Within rigid-ion Morse (force field), GeSi2O6 [C2] (+1% biaxial strain in the (001) plane) is found to have an atomic volume of 14.0 A^3/atom.